D019 MoIr3, Fe_Mo, 1 out of 6 / PBEsol / ΔE_sub: 1.05 eV
Nb7Au [P4/mmm], Sc substituting for Nb (site 3 of 3), 1 in 28 / PET-MAD-S 1.6 (machine-learned potential) / ΔE_sub: -0.14 eV
A15 niobium-germanium, Fe_Ge, 1 out of 8 / r2SCAN / ΔE_sub: 1.79 eV
NbSe2 (niobium diselenide) [P63/mmc, hexagonal], Hf_Nb (site 1 of 2), 1 out of 12 / PET-MAD-S 1.6 (machine-learned potential) (remark: doubtful: it includes the strain energy of another functional's geometry) / ΔE_sub: -1.38 eV
Ge4SeTe3 [Pm, monoclinic], Sb_Se, 1 out of 4 / PBEsol / ΔE_sub: 0.86 eV
Co3NiSi2 [Pmn21, orthorhombic], Pd_Co (site 2 of 3), 1 out of 12 / PBEsol / ΔE_sub: 0.20 eV
LiCuAl2Se4 [I-42m], Cd substituting for Al, 1 in 8 / MACE-MPA-0+D3(BJ) (machine-learned potential) / ΔE_sub: 1.21 eV
TaSe2 (tantalum diselenide), Sb_Ta in a sheet, 1 out of 12 / LDA (remark: doubtful: it includes the strain energy of another functional's geometry) / ΔE_sub: 2.87 eV